compound & space group & system & functional & remark & lowest stable charge state [e] \\
\hline
ordered In0.5Al0.5P & P-4m2 & W interstitial (W_i) & DD-RSH-CAM & a lower state may be missing; this method missed its lab check & 0.00 \\
ordered In0.25Al0.75P & P-43m & substitutional Cr impurity at the Al site (Cr_Al), ordered alloy & r2SCAN with HSE06 band edges & a charge may not be stable; this method missed its lab check & -2 \\